Formula; Symmetry; Functional; Result
LaRhGeO; P4/nmm; r2SCAN; "L* 74; CIE a* -5; b* value 8; CIELAB chroma C* 9"
Mn4Co8Ge3Si; R-3m; r2SCAN; silicon site moment -0.07 Bohr magnetons
TlPbCoCl5; #15; r²SCAN+U+rVV10; net magnetic moment μ 0.00 Bohr magnetons per atom
HfTiAg2Ge4; #99; r2SCAN; "L* 81; CIE a* 0.00; b* value 4; CIELAB chroma C* 4"
Rb2CrH5; #123; r2SCAN; "average net Bader charge per Rb atom 0.81 e; average net Bader charge per Cr atom 1.28 e; average net Bader charge per H atom -0.58 e"
Ca2PtZn7; #115; r2SCAN; "intensity reflection coefficient at 450 nm 66 %; intensity reflection coefficient at 550 nm 78 %; intensity reflection coefficient at 633 nm 82 %; intensity reflection coefficient at 650 nm 82 %"
HfZrRh; #129; r2SCAN; formation energy from the elements -0.62 eV/atom
Li6Fe5O12; #5; r²SCAN+U; "average net Bader charge per Li atom 0.90 e; average net Bader charge per Fe atom 1.93 e; average net Bader charge per O atom -1.25 e"
Ni5GeB; #123; r2SCAN; "normalized volume derivative of the magnetic moment, (V/M)(dM/dV) 5.52; modulus of hydrostatic compression 226 GPa"
Rb3Bi3UTe8; #166; r²SCAN+rVV10; largest local spin moment inside an integration sphere 2.17 Bohr magnetons
BaLaInO4; #14; r2SCAN; "pressure derivative of the band gap 52.1 meV/GPa; computed slope of Eg versus the natural logarithm of volume -5.68 eV; modulus of hydrostatic compression 109 GPa"
Cu2TiS4; #74; r2SCAN; "EFG tensor eigenvalue Vzz for Ti 5.12 ×10²¹ V/m²; EFG asymmetry (Ti) 0.48; abs(CQ) for Ti 30.6 MHz; highest nuclear quadrupole resonance frequency of titanium 6.40 MHz"
FePt2Cu; #123; r2SCAN; Fe spin moment magnitude (with SOC) 3.48 Bohr magnetons
CsNaPtAs2; #63; r²SCAN+rVV10; mean atomic volume 26.6 A^3/atom
Y7GeS5; #63; r2SCAN; "EFG tensor eigenvalue Vzz for Ge -8.46 ×10²¹ V/m²; EFG asymmetry (Ge) 0.81; abs(CQ) for Ge 40.1 MHz; highest nuclear quadrupole resonance frequency of germanium 6.31 MHz"
K4CdPu3O12; Im-3m; r2SCAN; "Pu spin moment magnitude (with SOC) 1.81 Bohr magnetons; total spin moment M_spin with spin–orbit coupling (SOC) 5.65 μB per formula unit"
RhGa2Sn; #63; r2SCAN; "11 component of the elastic stiffness tensor in Voigt notation 135 GPa; 12 component of the elastic stiffness tensor in Voigt notation 99.1 GPa; 13 component of the elastic stiffness tensor in Voigt notation 88.6 GPa; 22 component of the elastic stiffness tensor in Voigt notation 258 GPa; 23 component of the elastic stiffness tensor in Voigt notation 63.3 GPa; 33 component of the elastic stiffness tensor in Voigt notation 147 GPa"
LaIr; #63; r2SCAN; bulk resistivity times mean free path along the axis where the product is largest 104 ×10⁻¹⁶ Ω m²
La2FeInO6; #14; r²SCAN+U; formation energy from the elements -2.84 eV/atom
Na2CdIrF8; Cmmm; HSE06; computed Eg^dir 2.24 eV
Ba3Sr9Al4O16F4; #89; r2SCAN; bulk modulus 100 GPa
Mg5AgIn4; P4/mmm; r2SCAN; "wavelength of the reflectance dip 470 nm; reflectance at the dip 78 %"
Sr2Pt6AlP; R-3m; r2SCAN; "mean Bader atomic volume of strontium 19.1 Å³; mean Bader atomic volume of platinum 24.4 Å³; mean Bader atomic volume of aluminum 5.6 Å³; mean Bader atomic volume of phosphorus 13.1 Å³"
NiGeAs; #31; r2SCAN; "intensity reflection coefficient at 450 nm 57 %; intensity reflection coefficient at 550 nm 55 %; intensity reflection coefficient at 633 nm 56 %; intensity reflection coefficient at 650 nm 56 %"
Tl2CdSnS4; #121; r²SCAN+rVV10 shifted to the HSE06 gap; "long-wavelength limit of the optical refractive index n∞ 2.70; electronic contribution to the dielectric constant 7.29; refractive index at 589 nm 2.97; Δn (long-wavelength limit) 0.133; birefringence value (Δn) at λ = 589 nm 0.116; direct absorption edge (α = 1 μm⁻¹) 2.76 eV"
ZrRh5P; P4/mmm; r2SCAN; "shear modulus 106 GPa; Young modulus 276 GPa; transverse contraction ratio 0.30; theoretical density 10.3 g/cm³; modulus of hydrostatic compression 234 GPa; universal elastic anisotropy (AU) 0.33"
Sr2Pb2ErCu3O8; #123; r²SCAN shifted to the HSE06 gap; "long-wavelength limit of the optical refractive index n∞ 2.44; electronic contribution to the dielectric constant 5.97; refractive index at 589 nm 2.73; Δn (long-wavelength limit) 0.184; birefringence value (Δn) at λ = 589 nm 0.325; direct absorption edge (α = 1 μm⁻¹) 2.26 eV"
Ca3LaSi8; #115; r2SCAN; "ħω_p 3.52 eV; root-mean-square Fermi velocity 5.97 ×10⁵ m/s; bulk resistivity × electron mean free path 26.4 ×10⁻¹⁶ Ω m²; lowest plasma frequency ωp 2.00 eV; largest principal value of ωp 4.07 eV; electrical resistivity times electron mean free path (ρ·λ) for transport along the best axis 20.8 ×10⁻¹⁶ Ω m²"
Pt2CrAl; #139; r2SCAN; formation energy from the elements -0.77 eV/atom
HfTi2SnC; #123; r2SCAN; "real part ε1 of the complex permittivity for 633 nm light 9.7; ε2 at 633 nm 17"
NaAgZrTe3; #11; r²SCAN+rVV10; "computed Eg^dir 0.29 eV; computed band-gap energy (incl. SOC) 0.09 eV"
Cs2Zn3NpF12; R-3m; r²SCAN shifted to the HSE06 gap; "direct absorption edge (α = 1 μm⁻¹) 6.34 eV; computed offset of the absorption onset above the band gap 2.24 eV; direct absorption edge (α = 10 μm⁻¹) 8.18 eV; absorption coefficient at 589 nm from direct transitions 0.00 per μm; maximum theoretical PV efficiency for a 0.5-micrometer-thick absorber (direct absorption only) 0.0 %"